First-principles data

formula & space group & case & theory & remark & result \\
\hline
Ni2SiO4 (dinickel orthosilicate) & Fd-3m, cubic & temperature: 300 & r2SCAN+U & - & four-phonon scattering fraction for heat-carrying modes at 300 K from the Boltzmann transport equation with r2SCAN+U 3.0 %; phonon mean free path at 50% cumulative lattice thermal conductivity at 300 K (BTE, r2SCAN+U) 128.1 nm; relative increase in r²SCAN+U κph at T = 300 K with isotope scattering switched off 2.7 % \\
Pu2C3-type dithorium tricarbide & - & - & DFT (r2SCAN) & - & intermediate-to-maximum principal plasma frequency ratio 1; solar absorption efficiency of a flat surface 49 %; luminous transmittance in daylight (10 nm film) 25 %; −ε1/ε2 at 633 nm 0.00; reflectance (633 nm) 44 %; reflectance contrast between polarisations at 633 nm 0 points \\
PbSnTeSe & R3m, rhombohedral & - & r2SCAN+rVV10 & - & magnetic moment 0.00 μB/atom \\
Li2PtH4 & I4/mmm & - & DFT (r2SCAN) & - & magnetic moment 0.00 μB/atom \\
Mg3TiO4 & I4/mmm, tetragonal & - & r2SCAN+U & - & magnetic moment 0.00 μB/atom \\
CaAl3(NO2)F12 & C2/m, monoclinic & - & hybrid DFT (HSE06) & - & computed bandgap 5.59 eV \\
Tl2HgS2 & Pnnm, orthorhombic & - & DFT (r2SCAN) & - & ρ_calc 7.31 g/cc; decomposition energy ΔEd (compound minus competing phases) 25 meV per atom; atomisation energy per atom 2.43 eV/atom \\
MgCuGa2 & P42/mnm & - & r2SCAN, for the best-conducting or the mean polarisation & - & lowest plasmon energy (best-conducting or mean polarization) 13.24 eV \\
CaIrO3-type aluminum(III) oxide & - & (041)-oriented surface & DFT (r2SCAN) & - & VBM depth below vacuum 6.66 eV \\
Tl4CdNb2O8 & P-1 & - & r2SCAN with independent particles and HSE06's gap, at long wavelengths & - & IPA birefringence Δn(0) in the static limit 0.020; static refractive index in the independent-particle approximation 2.09 \\
Gd3CuO6 & P-1, triclinic & - & r2SCAN+U & - & magnetic moment 0.00 μB/atom \\
low-temperature monoclinic barium bismuth oxide & P2_1/c, monoclinic & (11-2)-oriented surface & DFT (r2SCAN) & - & surface formation energy 0.63 J m-2 \\
Mg2MnPd3Te3 & Imm2, orthorhombic & - & DFT (r2SCAN) & - & formation enthalpy -0.65 eV/atom \\
Ag2Au2Sn & R-3m, rhombohedral & - & r2SCAN+rVV10 & - & formation enthalpy 0.07 eV/atom \\
TaRe2B & Cmcm, orthorhombic & gap: HSE06, wavelength: 365, period: 100, width: 30, height: 150 & Meep, on PBEsol & - & WGP ER (λ = 365 nm) 45.3 dB; WGP transmission T (λ = 365 nm) 61 % \\
HfGeO4 & I41/amd & temperature: 300 & DFT (r2SCAN) & - & r2SCAN BTE lattice thermal conductivity along c at 300 K 14.38 W/m·K; r2SCAN lattice thermal conductivity to linear CTE ratio κL/α at 300 K 4.70 MW/m \\
RhSiSe & P2_13, cubic & - & r2SCAN+rVV10 & - & formation enthalpy -0.41 eV/atom \\
CdIn2SiAs4 & I-42m, tetragonal & - & hybrid DFT (HSE06) & - & computed Eg^dir 0.98 eV \\
Ag6ZnSi & P-6m2, hexagonal & - & DFT (r2SCAN) & - & computed bandgap 0.00 eV \\
Mg5Hf7Zr2N14 & C2/m & (171) surface & DFT (r2SCAN) & - & surface formation energy 1.43 J m-2 \\
Zr2CoCuGe2 & I-42d, tetragonal & (001)-oriented surface, no spin & DFT (r2SCAN) & may be polar & surface formation energy 2.03 J m-2 \\
Ba3Dy2Ag2O5Te2 & I4/mmm & - & r2SCAN+rVV10 & - & atomic volume 21.0 Å^3/atom \\
Hg3CdO4 & P-43m & - & HSEsol & - & formation enthalpy -0.37 eV/atom \\
Al5Sb3Te3 & Pmm2 & - & hybrid DFT (HSE06) & - & computed bandgap 1.50 eV \\
Nb3GaC & Cmcm, orthorhombic & - & DFT (r2SCAN) & - & atomic volume 14.9 Å^3/atom \\
K2TiZnSi2 & P-4m2, tetragonal & - & r2SCANh & - & atomic volume 24.9 Å^3/atom \\
Zr2NbTe7 & I4/mmm, tetragonal & (101)-oriented surface & r2SCAN+rVV10 & - & surface formation energy 0.83 J m-2 \\
K5InSe4 & Pbca, orthorhombic & - & r2SCAN+rVV10 & - & ρ_calc 3.01 g/cc; decomposition energy ΔEd (compound minus competing phases) 44 meV per atom; atomisation energy per atom 3.04 eV/atom \\
Tb2Ni6InAl9 & P6/mmm, hexagonal & - & DFT (r2SCAN) & 4f moments left out & magnetic moment 0.00 μB/atom \\
ZnB4N4 & P-3m1, trigonal & - & r2SCAN+rVV10 & - & formation enthalpy -1.21 eV/atom \\
Fe4CoNi & P-3m1, trigonal & - & DFT (r2SCAN) & - & largest local moment 3.04 Bohr magnetons; spontaneous magnetization 2.36 T; magnitude of the spin polarisation of the Fermi-level density of states 57 %; lowest energy among non-FM spin configurations, referenced to FM 73 meV per magnetic atom \\
Li2MgSn2Te4 & R-3m, rhombohedral & - & r2SCAN+rVV10 & without LO-TO splitting & highest-frequency Γ mode without LO–TO splitting 313 cm^-1 \\